Computed values

Compound	Method	Remark	Result
amorphous C (density 3.4 g/cm³)	r²SCAN+rVV10	a learned potential made the glass; the glass is under strong stress	harmonic heat capacity (500 K) 1.16 J/(g K); harmonic heat capacity (600 K) 1.36 J/(g K)
amorphous (SnO2)0.442(ZnO)0.395(Ga2O3)0.163	r²SCAN+rVV10	a learned potential made the glass	density 6.05 g/cm³